Calculated properties

Task: estimate the PBEsol ΔSCF on r2SCAN+rVV10 geometries result for a C atom (in C6H17HfN2O; bonded to 3 H and N; 3.1 Å above the adsorbate-free surface's top heavy atom) of the adsorbed product of the step O-Hf(NEtMe)3* + H2O → O-Hf(NEtMe)2(OH)* + HNEtMe (earlier: Hf(NEtMe)4 binds at O-H and loses NEtMe as HNEtMe) on α-cristobalite SiO2(101) with 4.9 Q³ silanols/nm² (surface coverage 0.61 nm⁻²) (remark: not checked against measurements; the product may have lower forms).
Answer: C 1s core-electron binding energy (CEBE) relative to that of C with 3 H and one N as bonded neighbors in the free TEMAH molecule 0.33 eV

Task: estimate the HSE06 ΔSCF on r2SCAN+rVV10 geometries result for a C atom (in C4H8O; bonded to H, O and C, and to N of the surface) of reacted butanal (turned into C4H10NO (with NH2 from the slab, on Si)) on β-Si3N4 (0001) with surface densities of 6.0 nm⁻² for NH2 and 6.0 nm⁻² for NH (surface coverage 0.67 nm⁻²) (remark: not checked against measurements; other products may be lower).
Answer: core-level C 1s binding-energy shift (relative to C bonded to H, O and C in gaseous butanal) -2.28 eV

Task: estimate the HSE06 ΔSCF on r2SCAN+rVV10 geometries result for a C atom (bonded to 3 H and C) of intact adsorbed butanal on amorphous HfO2 bearing 6.7 OH groups per square nanometer (surface coverage 0.84 nm⁻²) (remark: not checked against measurements; one small patch, and a learned potential made the glass; a bond of the surface opens).
Answer: core-level C 1s binding-energy shift (relative to C bonded to 3 H and C in gaseous butanal) -1.12 eV

Task: estimate the PBEsol ΔSCF on r2SCAN+rVV10 geometries result for a C atom (bonded to 3 H and C) of intact adsorbed BuSH on clean Mo(110) (surface coverage 0.89 nm⁻²) (remark: not checked against measurements; at best metastable, as a reacted form is lower; the hole is probably overscreened in this small cell).
Answer: core-level C 1s binding-energy shift (relative to C bonded to 3 H and C in gaseous BuSH, after adding the adsorbate-free surface's work function) -0.97 eV